Computed values

* LaRuIrGa2 (I-4m2): r2SCAN theoretical bandgap 0.0 eV
* InLaSiZn2 (#107), same cell size and shape as Mg2LaInSi: HSE06 theoretical bandgap 0.0 eV